Simulation summary

Q: What does rev-vdW-DF2 give for ordered InTe₀.₅Se₀.₅ (space group P6₃mc, No. 186) (remark: doubtful: the gap is so narrow that the bands may be crossed or inverted)?
A: The computed band gap E_g is 0.03 eV.

Q: What does r2SCAN give for Zr₂HfSr₃O₉ (space group P4/mmm, No. 123) (+2% uniaxial strain along [001])?
A: The computed band gap E_g is 3.90 eV.

Task: estimate the PW91 result for TaNbC2 (space group P-6m2) (-0.8% biaxial strain in the (0001) plane).
Answer: computed band gap E_g 0.00 eV

Task: estimate the HSE06@PBE result for Hf₂PbBaO₆ (space group P4/mmm, No. 123) (at 10 GPa).
Answer: computed band gap E_g 5.04 eV

Q: What does PBE+D3(BJ) give for Na₅SbF₂ (space group P4/mmm, No. 123) (at 12 GPa)?
A: The computed band gap E_g is 0.00 eV.

Task: estimate the GW (G0W0@PBE) result for cubic LiI.
Answer: computed band gap E_g 5.97 eV
When it is measured, the band gap is 5.9 eV.

Q: What does PBE give for Sn₂AgIrHf₂ (space group R3m, No. 160) (-1.6% uniaxial strain along [1-100])?
A: The computed band gap E_g is 0.75 eV.

Task: estimate the PBE result for Ni₇Cu (space group Fm3̄m, No. 225).
Answer: computed band gap E_g 0.00 eV

Task: estimate the PBEsol result for Si₈GeCSn₆ (space group Cm, No. 8) (+0.8% uniaxial strain along [001]).
Answer: computed band gap E_g 0.00 eV

Q: What does HSEsol give for Sn4S3Se5 (space group Cm) (Cm order with 46% unlike pairs)?
A: The computed band gap E_g is 1.23 eV.

Q: What does r2SCAN give for CeCsO₂ (space group P4/mmm, No. 123) (-1% uniaxial strain along [001])?
A: The computed band gap E_g is 0.00 eV.

Task: estimate the PBE result for tetragonal TiPbO₃ (space group P4mm, No. 99).
Answer: computed band gap E_g 1.92 eV

Q: What does PBEsol give for Au4AlGa3O8 (space group P-3m1)?
A: The computed band gap E_g is 0.00 eV.

Q: What does PBEsol give for Ga₃As₂Sb (space group P3m1, No. 156) (+6.75% shear strain between [11-20] and [1-100])?
A: The computed band gap E_g is 0.00 eV.

Q: What does PBEsol give for zinc-blende HfC?
A: The computed band gap E_g is 0.19 eV.

Task: estimate the PBE0 result for CdSrF₄ (space group P4/nmm, No. 129).
Answer: computed band gap E_g 6.70 eV

Task: estimate the GW (G0W0@PBE) result for ordered Sc₀.₇₅Ga₀.₂₅N (space group Pmmm, No. 47).
Answer: computed band gap E_g 1.24 eV

Task: estimate the r²SCAN+rVV10 result for In8SeSTe6 (space group Cmm2) (at 3 GPa).
Answer: computed band gap E_g 0.00 eV

Task: estimate the HSE06@PBE result for GeO₂ (space group C222₁, No. 20) (-1% biaxial strain in the (001) plane).
Answer: computed band gap E_g 5.38 eV
In the lab, unstrained GeO2 (rutile, P42/mnm) shows a band gap of 4.68 eV.

Q: What does AM05 give for SrHF (space group F4̄3m, No. 216) (+1.5% biaxial strain in the (001) plane, other dimensions held)?
A: The computed band gap E_g is 4.50 eV.

Q: What does PBE give for an ultrathin sheet of TiHf₃SSe₇ (remark: doubtful: the gap is so narrow that the bands may be crossed or inverted)?
A: The computed band gap E_g is 0.13 eV.

Task: estimate the rev-vdW-DF2 result for MnPS₃ (space group C2/m, No. 12) (+1.5% uniaxial strain along [010], other dimensions held).
Answer: computed band gap E_g 0.99 eV
Measurements on unstrained MnPS3 (monoclinic, C2/m) find an optical gap of 3.0 eV.

Q: What does HSE06@PBE give for an ultrathin sheet of ordered GeS₀.₅Se₀.₅ (-2.4% biaxial strain in its plane)?
A: The computed band gap E_g is 1.32 eV.

Q: What does PBE give for PdPtSi₂ (space group Pmc2₁, No. 26) (+3% shear strain between [010] and [100])?
A: The computed band gap E_g is 0.00 eV.